Calculated properties

1. K2NiPbO4 (P2/m), spins alternating (001) planes: HISS (remark: doubtful: it includes the strain energy of another functional's geometry) E − E(FM start) 0.27 meV per Ni atom
2. Ag2NiGeSe4 (I-4), spins alternating (110) planes: OFR2 (remark: doubtful: it includes the strain energy of another functional's geometry) E − E(FM start) 10.14 meV per Ni atom
3. Sn2NiF6 (P-3), no spin: r2SCAN+rVV10 E − E(FM start) 2087 meV per Ni atom
4. Rb2LiNiF6 (#225), opposite spins on successive (001) layers: r2SCAN-L (remark: doubtful: it includes the strain energy of another functional's geometry) E − E(FM start) -80.23 meV per Ni atom
5. Ni5Pd (#123), spin polarisation off: RPA@PBEsol (remark: doubtful: it includes the strain energy of another functional's geometry) E − E(FM start) 94.78 meV per Ni atom